crystal, symmetry, functional, remark, formation enthalpy [eV per atom]
Hf3PbO8, I-42m, DFT-r2SCAN, -, -3.03
SrRhSn, P4/nmm, r²SCAN+rVV10, -, -0.69
KRbAl2Te4, P2/m, DFT (LDA), -, -0.74
Hf3SnS8, P2, DFT-HSE06, -, -1.26
CaZnOSe, P63mc, SevenNet-0+D3(BJ) (machine-learned potential), -, -1.86
BaZnS2O8, R-3, r²SCAN+D4, -, -2.06
InGa2B2P5, R3m, DFT-r2SCAN, -, -0.14
YAlSi2, P-3m1, DFT-r2SCAN, -, -0.50
V4Ge3Sn, R3m, r²SCAN+SOC, -, 0.09
FeIr3, P2/m, DFT-PBEsol, -, -0.04
LiCu6In, P-6m2, DFT-r2SCAN, -, 0.00
Cd4S3Te, Pm, TM, -, -0.51
Mg3Sc6Hf2Ti, Cmmm, PET-MAD-S 1.6 (machine-learned potential), -, 0.03
Mg5Au, P4/mmm, DFT-r2SCAN, -, -0.20
InNiBi, F-43m, DFT-HSE06, doubtful: it includes the strain energy of another functional's geometry, -0.10
BeNa2SnS4, I-4, optB88-vdW, -, -1.06
InB3P2Sb2, C2, DFT-HSE06, -, 0.17
PtGaAl2, Cmcm, DFT-PBEsol, -, -0.56
LiMgHgBi, F-43m, DFT-r2SCAN, -, -0.35
Hf3Cu, P4/mmm, LAK, -, -0.04
BaCaPdCd, R3m, MACE-MPA-0 (machine-learned potential), -, -0.41
MgZn4Se5, R3m, DFT-PBEsol, -, -0.77
TaTiMo4, P-3m1, AM05, doubtful: it includes the strain energy of another functional's geometry, -0.12
Pt4TiGa3Ge4, P-43m, r²SCAN+SOC, -, -0.57
KLiZnTe2, P3m1, PET-OMAD-S+D3(BJ) (machine-learned potential), -, -0.79
HfZr3CN3, Pm-3m, PET-OMAD-S (machine-learned potential), -, -1.74
Al2InGa, P4/mmm, SG4, -, 0.08
MgZnS2, R3m, vdW-DF3-opt1, doubtful: it includes the strain energy of another functional's geometry, -1.22
Ga7P2Bi2Sb3, R3m, r²SCAN+D3(BJ)-ATM, -, -0.15
ZrTiHf2O8, C222, DFT-r2SCAN, -, -3.62
TaWCN, Pmn21, MACE-MPA-0 (machine-learned potential), doubtful: it relaxed to a cell whose proportions differ from the given one's by over 8%, -0.41
CdB2SiO6, R-3, vdW-DF2, doubtful: it includes the strain energy of another functional's geometry, -2.36